DFT results

| crystal | symmetry | functional | remark | E_mix (ref. Fe2P2O7 and Zn2P2O7, both C2/m) [meV/atom] |
|---|---|---|---|---|
| ZnFeP2O7 | P1, no. 1 | SevenNet-l3i5 (machine-learned potential) | doubtful: the cell and its end members may not have kept one structure | -3.091 |